We ran r²SCAN on a substitutional Cl dopant (ClSi) in elemental silicon and found that its distance from the Cl atom to its nearest neighbour, Si (charge 0) is 2.34 Å and its displacement of the Cl atom from the lattice site (charge 0) is 0.60 Å. We ran DD-RSH-CAM on an interstitial Cl atom (Cl_i) in FeSi-type ruthenium monosilicide (P2_13, cubic) and found that its distance from the Cl atom to its nearest neighbour, Si (charge +1) is 2.09 Å and its distance from the Cl atom to its nearest neighbour, Si (charge 0) is 2.09 Å.